PBEsol gives Al2GaSc2N5 (space group I-4m2) an elastic stiffness constant C13 of 144.1 GPa, an elastic stiffness constant C33 of 227.3 GPa, an elastic stiffness constant C44 of 69.11 GPa, a Poisson's ratio (Voigt–Reuss–Hill average) of 0.340, a polycrystalline longitudinal elastic wave velocity v_l of 8.078 km s⁻¹ and a transverse elastic wave velocity in the polycrystal of 3.981 km s⁻¹.